First-principles data

A Si atom (bonded to 3 O at 1.64 Å and 1 Si at 2.41 Å; 1.4 Å from the defect's centre; 2.6 Å into the amorphous SiO2 from the interface at the Si face (0001) of 4H-SiC) at an O vacancy (charge +2; 2.7 Å into the amorphous SiO2 from the interface at the Si face (0001) of 4H-SiC) in a stack of SiO2 on the polar faces of 4H-SiC was studied in PBEsol ΔSCF on HSE06 geometries (remark: atoms' shifts narrowly missed their lab check; one small model of the interface; the frozen core made Si's shifts 12% too large in test molecules), where its final-state (screening) contribution to the Si 2p binding energy shift relative to the same atom in the defect-free structure equals -0.43 eV.